DFT results

harmonic transition-state theory on RPBE//rev-vdW-DF2 run on reaction CH₃CH₂C(O)CHCHCHCH* + O* → CH₃CH₂C(O)CHCHCCH* + OH* on the Mo(110) surface finished: log10 of the forward rate constant in s⁻¹ (200 °C, per site at unit coverages) = -4.4, log10 of the forward rate constant in s⁻¹ (300 °C, per site at unit coverages) = -1.3, log10 of the forward rate constant in s⁻¹ (400 °C, per site at unit coverages) = 0.9, log10 of the backward rate constant in s⁻¹ (300 °C, per site at unit coverages) = 2.2
harmonic transition-state theory on RPBE//rev-vdW-DF2 run on *CH₂NC(CH₃)NC → *CHNC(CH₃)NC + *H over Ru(0001) finished: log10 of the forward rate constant in s⁻¹ (200 °C) = 10.5, log10 of the forward rate constant in s⁻¹ (300 °C) = 11.0, log10 of the forward rate constant in s⁻¹ (400 °C) = 11.3, log10 of the backward rate constant in s⁻¹ (300 °C, per site at unit coverages) = 7.7